First-principles data

We ran PBE0-D3(BJ)//ωB97X-D3(BJ) on the gas-phase dissociative electron attachment e⁻ + BCl3(NMe3) → BCl2(NMe3)⁻ (as loosely held pieces) + Cl (remark: not checked against measurements) and found that its thermodynamic energy threshold E_thr at 0 K is 4.91 eV.
When the gas-phase ion-pair formation e⁻ + MoMe6 → MoMe5⁺ (rearranged) + CH3⁻ + e⁻ is calculated with ωB97M-V//ωB97X-D3(BJ) (remark: not checked against measurements), the thermodynamic energy threshold E_thr at 0 K is 7.29 eV.
We ran r2SCAN-D4//ωB97X-D3(BJ) on the gas-phase dissociative ionization e⁻ + SnMe2(OH)2 → SnMe(OH)2⁺ + CH3 + 2 e⁻ (remark: not checked against measurements) and found that its thermodynamic energy threshold E_thr at 0 K is 9.87 eV.
When the gas-phase dissociative electron attachment e⁻ + PEt → P⁻ + C2H5 is calculated with B2GP-PLYP-D3(BJ)//ωB97X-D3(BJ) (remark: not checked against measurements), the thermodynamic energy threshold E_thr at 0 K is 1.88 eV.
We ran CCSD(T)//ωB97X-D3(BJ) on the gas-phase dissociative ionization e⁻ + Sn(O)H → SnH + O⁺ + 2 e⁻ (remark: not checked against measurements) and found that its thermodynamic energy threshold E_thr at 0 K is 17.06 eV.
When the gas-phase ion-pair formation e⁻ + ZnMe2(NH3) → ZnMe(NH3)⁺ + CH3⁻ + e⁻ is calculated with CCSD(T)//ωB97X-D3(BJ) (remark: not checked against measurements), the thermodynamic energy threshold E_thr at 0 K is 8.11 eV.
We ran r2SCAN-D4//ωB97X-D3(BJ) on the gas-phase EI fragmentation pathway AlFBr + e⁻ → AlBr + F⁺ + 2e⁻ (remark: not checked against measurements) and found that its thermodynamic energy threshold E_thr at 0 K is 22.44 eV.
We ran PBE0-D3(BJ)//ωB97X-D3(BJ) on the gas-phase ion-pair formation e⁻ + Ru(C2H4)(CO) → Ru(C2H4)⁻ + CO⁺ + e⁻ (remark: not checked against measurements; a ground state's spin is unsure) and found that its thermodynamic energy threshold E_thr at 0 K is 15.58 eV.
When the gas-phase dissociative electron attachment e⁻ + SnMe(NH2)2 → Sn(NH2)2 + CH3⁻ is calculated with B2GP-PLYP-D3(BJ)//ωB97X-D3(BJ) (remark: not checked against measurements), the thermodynamic energy threshold E_thr at 0 K is 0.80 eV.
We ran r2SCAN-D4//ωB97X-D3(BJ) on the gas-phase dissociative electron attachment e⁻ + ZnCl(acac) → Zn(acac)⁻ + Cl (acac: acetylacetonato) (remark: not checked against measurements) and found that its thermodynamic energy threshold E_thr at 0 K is 3.31 eV.
When the reaction MoClI(g) + e⁻ → MoI⁻(g) + Cl(g) is calculated with CCSD(T)//ωB97X-D3(BJ) (remark: not checked against measurements), the thermodynamic energy threshold E_thr at 0 K is 2.34 eV.
We ran B2GP-PLYP-D3(BJ)//ωB97X-D3(BJ) on the gas-phase dissociative ionization e⁻ + SiEt2Cl → SiEtCl + C2H5⁺ + 2 e⁻ (remark: not checked against measurements) and found that its thermodynamic energy threshold E_thr at 0 K is 10.33 eV.